NPdV₃ (space group R-3m), oxygen on the nitrogen site, 1 in 7 by DFT (PBEsol) => substitutional energy -0.94 eV
CdAs4 (space group P21/c), Ge substituting for As (4-fold site), 1 in 24 by DFT (r2SCAN) => substitutional energy 0.59 eV